First-principles data

Crystal & Space group & Method & Remark & Mixing energy relative to Rh$_{3}$Mg$_{2}$In and Rh$_{3}$Mg$_{2}$Ga in the P4/mmm structure [meV/atom] \\
\hline
GaInMg$_{4}$Rh$_{6}$ & I4/mmm, no. 139 & MS1 & doubtful: it includes the strain energy of another functional's geometry & 19.52 \\